Computed values

crystal, space group, case, functional, remark, result
Mo(110) with 3.6×10¹⁴ cm⁻² F adsorbed on the terrace, -, "etch step *MoO2 + *F → MoO2F(g) (the Mo is an adatom, and takes F from the terrace), 1.12 nm² surface cell", transition-state theory on RPBE//r²SCAN+rVV10, not checked against measurements; a higher saddle may lie on the way; the products lie above the transition state, log10 of the rate constant of crossing the barrier in s⁻¹ (25 °C) -3.6; log10 of the rate constant of crossing the barrier in s⁻¹ (250 °C) 3.4; log10 of the rate constant of crossing the barrier in s⁻¹ (600 °C) 7.2
gas-phase EI fragmentation pathway ZrCl4(C2H4) + e⁻ → [ZrCl4]⁺ + C2H4 + 2e⁻, -, -, PBE0-D3(BJ)//ωB97X-D3(BJ), not checked against measurements, thermochemical threshold energy at 0 K 11.33 eV
beta-Si3N4, P63/m, "As on N's site, on the N site with 3 Si neighbours at a mean 1.73 Å, net spin 0 μB at charge +2 and 1 μB at charge +1", HSE06, "one charge is never the lowest (negative U); from an extrapolated curve; such barriers missed their lab check, and real ones can be far lower", classical capture barrier from the configuration-coordinate curves (electron capture at charge +2) 1.90 eV
monoclinic HfO2, P21/c, "defect pair of interstitial H and the O self-interstitial (H_i–O_i), charge -1, atom: O with 3 Hf at 2.08 to 2.11 Å and 3 O at 2.29 to 2.61 Å, 2.3 Å from the defect", HSE06 ΔSCF on r²SCAN geometries, such values missed their lab check, core-level O 1s binding-energy shift (relative to the same site in the perfect crystal) -0.74 eV; core-level O 1s binding-energy shift (relative to the mean over O's sites in the perfect crystal) -1.00 eV
tetragonal PbTiO3, P4mm, Cr substitutional on Ti (Cr_Ti), r2SCAN, -, "local moment on the Cr atom (charge -1, in its PAW sphere) 2.57 μB"
Cu, Fm-3m, Mo on Cu's site at the top of the slip by 1/6[11-2] on (111), PBEsol on r²SCAN geometries, not checked against measurements, "segregation energy (on the site nearest the fault plane, negative if bound) -0.006 eV; segregation energy (on the lowest site near the fault, negative if bound) -0.008 eV"
LaRu2Al2B, P4/mmm, structure optimized with r2SCAN, r2SCAN, -, "product ρλ of resistivity and mean free path (constant mean free path, along a) 27.3 ×10⁻¹⁶ Ω m²; product ρλ of resistivity and mean free path (constant mean free path, along c) 19.4 ×10⁻¹⁶ Ω m²; product ρλ of resistivity and mean free path (constant mean free path, from the conductivity's mean over directions) 24.1 ×10⁻¹⁶ Ω m²"
amorphous InGaZnO4 with a low mass density of 5.24 g cm⁻³, -, "O atom (bonded to 2 In and 2 Zn; 3.78 Å from the defect) at interstitial H (charge -1; as a hydroxyl; nearest metals Zn at 2.5 Å, In at 2.7 Å, In at 2.9 Å, Zn at 3.0 Å and In at 3.4 Å)", r2SCAN, "not checked against measurements; a learned potential made the glass; the structure isn't a minimum in HSE06; it may ionize in a larger cell; metals trap two of the electrons, and in HSE06 such forms are almost never as stable as charge +1; without the cell's charged background, about 0.2 eV higher per unit of positive charge; with the core hole its sign may differ", initial-state O 1s binding-energy shift (relative to its element's mean in the defect-free film) -0.35 eV; initial-state O 1s binding-energy shift (relative to the same atom without the defect) -0.06 eV
Si42C10O64 model of amorphous silicon oxycarbide containing 9 at.% carbon and no hydrogen, -, "reaction Si-O + NH3 → Si-NH2 + H-O of one molecule with one Si-O bond, site selected as typical, Si–O distance 1.61 Å, first shell of 4 O for the attacked Si and 2 Si for the leaving O, Si–O–Si = 122°", rev-vdW-DF2 on r²SCAN+rVV10 geometries, "barely checked against measurements; the glass is a bond-switching model; probably about 0.2 eV too low, to judge by coupled cluster on molecules", transition-state energy (relative to the free gas and the empty glass) 1.52 eV; activation barrier (from the molecule's lowest state beside the bond) 1.88 eV
CH3-terminated amorphous SiO2 (4.1 Si-CH3 nm⁻²), -, "surface Si atom (bonded to 2 O and C, and to I of the adsorbate; 1.8 Å below the adsorbate-free surface's top heavy atom) beside reacted HfI4 (split into HfI3 (on O) and I (on Si)), at a coverage of 0.69/nm²", r²SCAN ΔSCF on r²SCAN+rVV10 geometries, "its lab check passed, but had no case like this; one small patch, and a learned potential made the glass; other products may be lower", "core-level Si 2p3/2 binding energy (from the vacuum level of the adsorbate-free surface, calibrated to one measured line) 107.18 eV; core-level Si 2p3/2 binding-energy shift (relative to the substrate's own line) -0.91 eV; initial-state part of the Si 2p3/2 shift (relative to the substrate's own line) -0.29 eV; final-state (screening) part of the Si 2p3/2 shift (relative to the substrate's own line) -0.62 eV"
amorphous 5:1:6 indium-gallium-zinc oxide, -, "Zn atom (bonded to 5 O at 1.94 to 2.35 Å), sample 1, generated by quenching, no defect introduced", r2SCAN, such values missed their lab check; a learned potential made the glass, quadrupole coupling C_Q of ⁶⁷Zn -25.2 MHz; field-gradient asymmetry η 0.31
(CH3)3CNH2* → CH3C(CH2)(CH3)NH2* + H* on Ir(111) precovered with 11.6 F/nm², -, surface cell area 1.03 nm², harmonic transition-state theory on r²SCAN+rVV10//rev-vdW-DF2, "the same calculation in rev-vdW-DF2 missed its lab check on clean surfaces' barriers; may be too fast, as any rise to the separated fragments isn't counted", log10 of the forward rate constant in s⁻¹ (200 °C) 8.8; log10 of the forward rate constant in s⁻¹ (300 °C) 9.5; log10 of the forward rate constant in s⁻¹ (400 °C) 10.0
Ru substituting for Co at the coincidence interface of Si-terminated CoSi2(111) with β-Si3N4(0001), -, "solute coverage 1 atom per 0.49 nm², 4:1 coincidence cell, 0° rotation, Si3N4 strained -1.2% and -1.2%", r2SCAN, "not checked against measurements; an idealized interface, with no sites tried inside the Si3N4", segregation energy from a substitutional site in bulk CoSi2 (negative if bound) (most stable site) -1.11 eV
monoclinic ZrO2, -, "Si substitutional on Zr (Si_Zr), net spin moment: 0 μB for charge 0, 1 μB for charge -1, metastable defect configuration for charge 0", HSE06, the host also self-traps holes; such energies were too low in their lab check, vertical emission energy if radiative (hole capture at charge -1) 2.51 eV
ilmenite-type CaSnO3, -, "stress-free, space group R-3", r²SCAN+rVV10, not checked against measurements; the ilmenite-type cell's phonons weren't tested, mean bond length of Ca 2.344 Å; effective coordination number of Ca 5.8; mean bond length of Sn 2.083 Å; effective coordination number of Sn 5.9
a vacancy of Ta in amorphous TaN, -, mean over sites, PBEsol on r²SCAN geometries, not checked against measurements; a learned potential made the glass; sites were chosen for an easy hop of the host's atom, barrier for a neighbouring Ta atom to hop in 1.63 eV